1. TiAgCu2 (Fm-3m): EAM (force field) shear modulus (VRH average) 24.65 GPa, Hill Young's modulus EH 68.74 GPa, c11 112.3 GPa, c12 106.7 GPa, c44 69.38 GPa, Poisson's ratio νH in the Hill approximation 0.395
2. CaScGa8 (C2/m): PET-OMat-S (machine-learned potential) shear modulus (VRH average) 17.41 GPa, Hill Young's modulus EH 47.38 GPa, Poisson's ratio νH in the Hill approximation 0.360, polycrystalline longitudinal elastic wave velocity vl 3.859 km s⁻¹, speed of sound (shear waves, polycrystal) 1.803 km s⁻¹, θD from the mean sound velocity 222.9 K
3. SnSi3 (R-3m): GFN1-xTB (tight binding) shear modulus (VRH average) 32.68 GPa, Hill Young's modulus EH 86.55 GPa, c11 129.5 GPa, c12 68.31 GPa, c13 52.70 GPa, c33 132.2 GPa
4. Cd3ZnSSe3 (R3m): PBE shear modulus (VRH average) 17.97 GPa, Hill Young's modulus EH 48.11 GPa, c11 78.77 GPa, c12 38.13 GPa, c13 32.26 GPa
5. NbP4 (P4/mmm): MACE-MPA-0 (machine-learned potential) shear modulus (VRH average) 64.97 GPa, Hill Young's modulus EH 167.2 GPa, largest normal-mode wavenumber at the simulation cell's Brillouin-zone center 419.9 cm⁻¹, Poisson's ratio νH in the Hill approximation 0.287, polycrystalline longitudinal elastic wave velocity vl 7.062 km s⁻¹, speed of sound (shear waves, polycrystal) 3.863 km s⁻¹
6. WO (Pm-3m): MACE-MPA-0 (machine-learned potential) shear modulus (VRH average) 37.35 GPa, Hill Young's modulus EH 102.6 GPa, c11 200.1 GPa, c12 103.6 GPa, c44 31.43 GPa, Poisson's ratio νH in the Hill approximation 0.374
7. MoSeTe (P-6m2): rev-vdW-DF2 shear modulus (VRH average) 33.35 GPa, Hill Young's modulus EH 80.33 GPa, c11 151.4 GPa, c12 36.25 GPa, c13 12.45 GPa
8. ordered In0.8Al0.2P (R3m): GFN1-xTB (tight binding) shear modulus (VRH average) 26.65 GPa, Hill Young's modulus EH 70.65 GPa, c11 106.4 GPa, c12 50.26 GPa, c13 44.38 GPa, c33 117.2 GPa
9. In3PAsSb (Cm): PBEsol (remark: doubtful) shear modulus (VRH average) 25.63 GPa, Hill Young's modulus EH 66.32 GPa, Poisson's ratio νH in the Hill approximation 0.294, hardness (Vickers, empirical estimate) 3.869 GPa, polycrystalline longitudinal elastic wave velocity vl 4.024 km s⁻¹, speed of sound (shear waves, polycrystal) 2.173 km s⁻¹
10. In4Ga2SbAs5 (C2): PET-OMat-S (machine-learned potential) shear modulus (VRH average) 26.71 GPa, Hill Young's modulus EH 67.76 GPa
11. ZrZn3 (Pm-3m): PET-OMat-S (machine-learned potential) shear modulus (VRH average) 37.62 GPa, Hill Young's modulus EH 99.37 GPa, c11 112.7 GPa, c12 82.22 GPa, c44 67.78 GPa, Poisson's ratio νH in the Hill approximation 0.321
12. Mg3ZnSe4 (C2/m): PBEsol shear modulus (VRH average) 42.31 GPa, Hill Young's modulus EH 105.3 GPa, Poisson's ratio νH in the Hill approximation 0.245, polycrystalline longitudinal elastic wave velocity vl 5.127 km s⁻¹, speed of sound (shear waves, polycrystal) 2.980 km s⁻¹
13. Hg3SSeTe (P3m1): PBE shear modulus (VRH average) 13.10 GPa, Hill Young's modulus EH 35.47 GPa, c11 61.76 GPa, c12 30.76 GPa, c13 27.49 GPa, c33 70.28 GPa
14. Sn3Ge2C (Imm2): PET-OMat-S (machine-learned potential) shear modulus (VRH average) 32.70 GPa, Hill Young's modulus EH 82.34 GPa
15. YLuO3 (P21/m): MACE-MPA-0+D3(BJ) (machine-learned potential) shear modulus (VRH average) 52.41 GPa, Hill Young's modulus EH 141.7 GPa, Poisson's ratio νH in the Hill approximation 0.352, polycrystalline longitudinal elastic wave velocity vl 5.369 km s⁻¹, speed of sound (shear waves, polycrystal) 2.566 km s⁻¹, θD from the mean sound velocity 365.3 K
16. HfSiC2 (R3m): PET-OMat-S (machine-learned potential) shear modulus (VRH average) 54.24 GPa, Hill Young's modulus EH 146.2 GPa, c11 272.6 GPa, c12 87.65 GPa, c13 94.74 GPa, c33 343.0 GPa
17. ordered In0.5Al0.5N (P3m1): LDA shear modulus (VRH average) 76.09 GPa, Hill Young's modulus EH 197.7 GPa, c11 263.6 GPa, c12 110.4 GPa, c13 97.10 GPa
18. ordered AlP0.5As0.5 (Pmn21): PET-OMat-S (machine-learned potential) shear modulus (VRH average) 42.71 GPa, Hill Young's modulus EH 107.5 GPa, Poisson's ratio νH in the Hill approximation 0.258, hardness (Vickers, empirical estimate) 6.450 GPa, polycrystalline longitudinal elastic wave velocity vl 6.611 km s⁻¹, speed of sound (shear waves, polycrystal) 3.775 km s⁻¹
19. NbW6 (C2/m): GFN1-xTB (tight binding) shear modulus (VRH average) 143.0 GPa, Hill Young's modulus EH 369.5 GPa
20. NiBi2SnO6 (R3): MACE-MPA-0 (machine-learned potential) shear modulus (VRH average) 48.01 GPa, Hill Young's modulus EH 124.7 GPa, c11 199.2 GPa, c12 113.6 GPa, c13 51.11 GPa, c33 138.0 GPa
21. wurtzite CdS (P63mc): SevenNet-l3i5 (machine-learned potential) shear modulus (VRH average) 15.06 GPa, Hill Young's modulus EH 41.27 GPa, c11 74.11 GPa, c12 45.60 GPa, c13 38.80 GPa, c33 83.91 GPa; vs measured: shear modulus = 15 GPa (hexagonal, polycrystal, 293 K), Young's modulus = 42 GPa (hexagonal, polycrystal, 293 K), C11 = 84.31 GPa (B4 (α-ZnS type), 300 K), C12 = 54 GPa (greenockite, single crystal, 298 K), C13 = 46.4 GPa (hexagonal (6mm), single crystal), C33 = 93.8 GPa (wurtzite, 300 K)
22. cubic PbTiO3 (Pm-3m): PBE shear modulus (VRH average) 95.26 GPa, Hill Young's modulus EH 243.2 GPa, c11 292.0 GPa, c12 125.9 GPa, c44 104.4 GPa; vs measured: C11 = 234 GPa (cubic paraelectric, 783 K), C44 = 62 GPa (cubic paraelectric, 783 K); PbTiO3 (P4mm): Young's modulus = 81 GPa (298 K)
23. spinel Sn3N4: vdW-DF-cx shear modulus (VRH average) 89.65 GPa, Hill Young's modulus EH 224.8 GPa, c11 228.4 GPa, c12 114.0 GPa, c44 121.1 GPa; vs measured: shear modulus = 64 GPa (γ, spinel, nanoindentation)
24. GaVO4 (Cmmm): MACE-MPA-0+D3(BJ) (machine-learned potential) shear modulus (VRH average) 84.99 GPa, Hill Young's modulus EH 221.9 GPa, Poisson's ratio νH in the Hill approximation 0.305, polycrystalline longitudinal elastic wave velocity vl 7.750 km s⁻¹, speed of sound (shear waves, polycrystal) 4.102 km s⁻¹, θD from the mean sound velocity 631.1 K